compound; theory; remark; result
single Pb adatom on the Rh(110) surface; r2SCAN+rVV10; "this method missed its lab check on barriers; the slab's magnetism may be an artefact"; "lowest hopping diffusion barrier 0.314 eV; activation energy for surface diffusion by hopping, second-lowest-barrier direction 1.099 eV; activation energy for adatom exchange with a surface atom 0.922 eV"
single Co adatom on Mo(110) with Pt in a quarter of its top layer; r2SCAN+rVV10; "not checked against measurements; functionals disagree on its spin; the added element's arrangement is assumed"; "lowest hopping diffusion barrier 0.652 eV; activation energy for adatom exchange with a surface atom 0.913 eV"
single tungsten adatom on the (0001) surface of ruthenium with quarter-monolayer oxygen coverage; r2SCAN+rVV10; "not checked against measurements; the adatom is metastable, as it's lower once it enters or rearranges the surface; it may sink or react before it hops; the slab's magnetism may be an artefact; the added element's arrangement is assumed"; lowest hopping diffusion barrier 1.484 eV
a single Ti adatom on Cu(100) under 3% of biaxial compression; RPBE; not checked against measurements; lowest hopping diffusion barrier 0.405 eV
isolated F adatom on a 1T-HfS2 monolayer; HSE06//r2SCAN+rVV10; "the same calculation in r2SCAN+rVV10 missed its lab check on barriers; the program warned about an electronic state; may depend on the cell and k-mesh"; lowest hopping diffusion barrier 0.858 eV
a single Os adatom on bare β-Si3N4(0001); r2SCAN+rVV10; "this method missed its lab check on barriers; the surface is metastable, as it has a lower form"; lowest hopping diffusion barrier 2.941 eV
individual Ti adatom on Pt(111) at +3% (tensile) in-plane biaxial strain; r2SCAN+rVV10; "not checked against measurements; the slab's magnetism may be an artefact"; "lowest hopping diffusion barrier 0.405 eV; activation energy for adatom exchange with a surface atom 0.739 eV"
a single Mn adatom on monolayer 1T-HfSe2; HSE06//r2SCAN+rVV10; "the same calculation in r2SCAN+rVV10 missed its lab check on barriers; the program warned about an electronic state; may depend on the cell and k-mesh"; lowest hopping diffusion barrier 0.476 eV
single B adatom on the Nb(110) surface; RPBE; "the same calculation in r2SCAN+rVV10 missed its lab check on barriers; the adatom is metastable, as it's lower once it enters or rearranges the surface; it may sink or react before it hops"; lowest hopping diffusion barrier 1.170 eV
single Rh adatom on the Ni(100) surface; r2SCAN+rVV10; this method missed its lab check on barriers; "lowest hopping diffusion barrier 0.900 eV; activation energy for adatom exchange with a surface atom 1.155 eV"